Computed values

Formula & Symmetry & Case & Method & Remark & Result \\
\hline
wurtzite AlN & - & interstitial Co & r2SCAN with HSE06 band edges & a lower state may be missing; less sure for a partly filled d or f shell; the host's gap may be too narrow & donor level (+1/0) above E$_{v}$ 4.14 eV; donor level (+1/0) below E$_{c}$ 1.46 eV; acceptor level (0/-1) above E$_{v}$ 4.63 eV; acceptor level (0/-1) below E$_{c}$ 0.97 eV \\
amorphous InGaZnO$_{4}$ after uptake of one water molecule (molecular, or dissociative to give two OH) & - & at a site beside a void where it rests at charge 0 as two hydroxyls, with O bonded to In at 2.15 Å, In at 2.25 Å, Ga at 2.27 Å, and O bonded to Zn at 2.05 Å, Zn at 2.12 Å, In at 2.38 Å & DFT-r2SCAN & a learned potential made the glass; not checked against measurements, and a related check on crystals missed; one site in one model & energy of two hydroxyls relative to the intact molecule -0.18 eV \\
bare C54-TiSi2(001) & - & N atom (in N2; bonded to N, and to Ti of the surface) of reacted N2O (split into N2 (on Ti) and O (on Si and Ti)), coverage 0.64 per nm² & RPBE ΔSCF on r2SCAN+rVV10 geometries & its lab check passed, but had no case like this; the thin slab distorts; the surface is metastable, as it has a lower form; other products may be lower & Fermi-referenced N 1s XPS binding energy calibrated to a single measured peak 399.78 eV \\
gas-phase reaction between MoOF$_{4}$ and SiH$_{4}$ yielding the addition product Mo(SiH$_{3}$)(OH)F$_{4}$ & - & - & CCSD(T)//ωB97X-D3(BJ) & not checked against measurements; a species has a lower, rearranged form & enthalpy of reaction at 298 K 116.9 kJ mol⁻¹ \\
gas-phase EI fragmentation ZnClBr + e⁻ → [ZnCl]⁺ + Br + 2e⁻ & - & - & CCSD(T)//ωB97X-D3(BJ) & not checked against measurements & thermochemical onset at 0 K 12.80 eV \\
gaseous Sb(OH) & - & name: hydroxoantimony & ωB97M-V//ωB97X-D3(BJ) & not checked against measurements & ionization energy without geometry relaxation 8.05 eV; adiabatic IP 7.93 eV; vertical electron affinity (VEA) 0.98 eV; adiabatic electron affinity 1.09 eV; first VDE of the corresponding monoanion 1.15 eV \\
bixbyite In$_{2}$O$_{3}$ & #206 & Fe substituting for In, most stable configuration of each charge state & DD-r2SCAN & not checked against measurements & donor level (+1/0) above E$_{v}$ 0.98 eV; pressure dependence of the (+1/0) level above E$_{V}$, d(E$_{T}$ − E$_{V}$)/dP 6 meV/GPa; pressure coefficient of the energy separation from the (+1/0) level up to the CBM 30 meV/GPa \\
Si adatom on Mo(110) precovered with 14.3 Si atoms per nm² & - & supercell area of 1.12 nm² & rev-vdW-DF2 & the surface itself rearranges; the layer rearranges into a higher form than its reference, and a lower one may exist & d$_{min}$(Si_ads-Si_surf) 2.44 Å; minimum bond length from adsorbed-species silicon to surface molybdenum 2.64 Å \\
amorphous Si3N4 with 4.3 NH2 and 4.3 NH per nm² & - & (1,3-cyclohexadiene)(p-cymene)ruthenium adsorbed on a full inhibitor layer of acetylacetone (enol) (bound by Hacac + NH2* → C5H7O2* + NH3; 3.4 per nm²), 1.16 nm² cell & optB88-vdW//r2SCAN+rVV10 & not checked against measurements; one patch of a glass that a learned potential made; the slab has a lower form & energy change on adsorption of the intact molecule (negative if bound) -1.13 eV \\
La-doped monoclinic Hf$_{0.5}$Zr$_{0.5}$O$_{2}$ (P21/c) with La on 6.25% of cation sites and charge-compensating vacancies on 1.56% of O sites & - & Hf$_{15}$Zr$_{15}$La$_{2}$O$_{63}$ SQS supercell, one configuration, matched to the polar phase's (111) plane at +2% biaxial strain, own lowest-energy orientation & DFT-PBEsol & not checked against measurements & pseudocubic short-axis length 4.983 Å; intermediate pseudocubic lattice parameter 5.143 Å; long-axis lattice parameter of the pseudocubic cell 5.339 Å \\
H interstitial near the interface between HfO$_{2}$/SiO$_{2}$ and Si$_{0.5}$Ge$_{0.5}$(001) strained to Si & - & 6.7 Å into the Si0.5Ge0.5 from interface 1, the upper (001) face of Si0.5Ge0.5 against SiO2, bonded to 1 Ge + 1 Si at charge +1, bonded to 1 Si at charge -1 & DFT-HSE06 & one site in one model; includes a wider rearrangement of the stack; its depth differs with its charge; this method missed its lab check & +1/-1 trap level above the Si$_{0.5}$Ge$_{0.5}$ valence band edge 0.27 eV; depth of the (+1/-1) level below the Si$_{0.5}$Ge$_{0.5}$ conduction band minimum 0.46 eV; ε(+1/-1) − E$_{VBM}$, a-SiO$_{2}$ 4.78 eV; (+1/-1) charge transition level below the CBM of amorphous SiO$_{2}$ 2.69 eV; ε(+1/-1) − E$_{VBM}$, a-HfO$_{2}$ 4.00 eV; (+1/-1) charge transition level below the CBM of amorphous HfO$_{2}$ 1.55 eV \\
gas-phase dissociation RuCpH(CO)2 → RuH(CO)2 + Cp & - & - & r2SCAN-D4//ωB97X-D3(BJ) & not checked against measurements & energy required to break the bond at T = 0 K 4.49 eV \\